Calculated properties

| Crystal | Symmetry | Theory | Remark | Result |
|---|---|---|---|---|
| cubic Cs2PoI6 | Fm-3m | r2SCAN+rVV10 with independent particles and r2SCAN+rVV10's gap, where absorption reaches 1 per μm | by direct transitions alone, 0.34 eV above the indirect gap | threshold energy hν for an absorption coefficient of 1 per micron 2.03 eV |
| orthorhombic CsK2CuSi4 | Ama2 | PBEsol | - | D_calc 2.61 g/cm^3 |
| triclinic Hg4BClF3 | P1 | r2SCAN+rVV10 | - | minimum principal-axis plasma energy ħω_p,min 0.27 eV; flat-surface absorptance averaged over the solar spectrum 57 %; −ε′/ε″ (633 nm) 2.47; reflectance at 633 nm 41 % |
| InO(OH) | Pmn21 | r²SCAN | - | ε_elec from r2SCAN 3.85 |